Rh₂Nb₃Li₁₇Te₈ in P4/nmm, tetragonal / DFT-PBEsol / formation energy -0.8 eV/atom
EuBa₂S₇ in C2, monoclinic / DFT-r2SCAN / formation energy -1.4 eV/atom
calcium-intercalated graphite (CaC₆) / DFT-r2SCAN / formation energy -0.1 eV/atom
Tl₃Ca₄Ge₄ in C2/m, monoclinic / DFT-r2SCAN / formation energy -0.5 eV/atom
SrGeC3 in P6/mmm / DFT-r2SCAN / formation energy -0.2 eV/atom
Ca₂TlSbTe₄ in C2/c, monoclinic / r²SCAN+rVV10 / formation energy -1.0 eV/atom
NiHgF₆ in R3̄m, rhombohedral / r²SCAN+U / formation energy -1.6 eV/atom
In₃Te₂Se in C2/m, monoclinic / DFT-r2SCAN / formation energy -0.5 eV/atom
CaPoF₆ in P1, triclinic / DFT-r2SCAN / formation energy -3.0 eV/atom
SnNi₂Sc₂ in P4/mbm, tetragonal / r²SCAN+rVV10 / formation energy -0.6 eV/atom
CuYSi in P6₃/mmc, hexagonal / DFT-r2SCAN / formation energy -0.7 eV/atom
TaSb in Pnma, orthorhombic / DFT-r2SCAN / formation energy -0.1 eV/atom
AlRe₂YC in Cmcm, orthorhombic / DFT-r2SCAN / formation energy -0.4 eV/atom
MoSnO₄ in Cc, monoclinic / DFT-r2SCAN / formation energy -1.9 eV/atom
NaTiO₄B in Pnma, orthorhombic / DFT-r2SCAN / formation energy -2.8 eV/atom
Be₂BaCl₆ in P1̄, triclinic / r²SCAN+rVV10 / formation energy -2.1 eV/atom
HfSb₂O₆ in P3, trigonal / DFT-r2SCAN / formation energy -2.1 eV/atom
Li3CoNi3Al7 in R3m / DFT-PBEsol / formation energy -0.5 eV/atom
Sn₄Ga₂Sr in Amm2, orthorhombic / DFT-HSE06 / formation energy -0.2 eV/atom
Pb₂CuMg₆ in P6̄2m, hexagonal / DFT-r2SCAN / formation energy -0.1 eV/atom
MoW₂ in P3̄m1, trigonal / DFT-r2SCAN / formation energy 0.0 eV/atom
ZrCu₂SeS₂ in Pmma, orthorhombic / DFT-HSE06 / formation energy -1.0 eV/atom
Na4H3(OH) in R3m / rev-vdW-DF2 / formation energy -0.6 eV/atom
AgYSe₂ in P2₁2₁2₁, orthorhombic / DFT-r2SCAN / formation energy -1.4 eV/atom